DFT results

Within HSE06+D3(BJ), C$_{4}$H$_{10}$Te (space group P1) is found to have a calculated lowest direct bandgap of 3.567 eV and a m$_{h}$* (harmonic average over directions) of 3.380 mₑ.

V2MoSe6 (space group P1) (Cm order) was studied in HSE06+D3(BJ) (remark: doubtful: it includes the strain energy of another functional's geometry), where its energy per atom referenced to the C2/m atomic arrangement equals 11.96 meV per atom.

Au$_{2}$Ag$_{2}$Ga (space group P4/mbm) (ε_[110] = -3%, uniaxial) was studied in r2SCAN meta-GGA (remark: doubtful), where its strain energy equals 3.926 meV per atom.

Within r2SCAN+D3(BJ), C8H7AsO2 (space group P21) is found to have a formation enthalpy of -0.13 eV/atom.

Within GGA-PBEsol, TaW3Ir2 (space group Cmmm) (remark: doubtful: it relaxed to a cell whose proportions differ from the given one's by over 8%) is found to have a mean density of states in a window of roughly ±0.2 eV centred on E$_{F}$ of 0.463 states/eV per atom, a G$_{VRH}$ of 86.52 GPa, an E$_{VRH}$ of 238.1 GPa, a Poisson's ratio ν$_{H}$ in the Hill approximation of 0.376, an isotropic aggregate V$_{P}$ of 4.667 km/s and a transverse sound velocity v$_{t}$ of the polycrystalline aggregate of 2.080 km/s.

ScZr$_{7}$ (space group Immm) was studied in r2SCAN meta-GGA, where its mean atomic volume equals 23.5 Å³ per atom.

Zr2ZnAl (space group P4/mmm) was studied in GGA-PBEsol, where its frequency of the lowest Γ-point optical mode (negative values denote imaginary frequencies) equals 125.3 cm-1.

Within DFT-LDA, Ba$_{3}$Ta$_{2}$O$_{3}$S$_{4}$ (space group P6$_{3}$) is found to have a formation enthalpy of -2.51 eV/atom.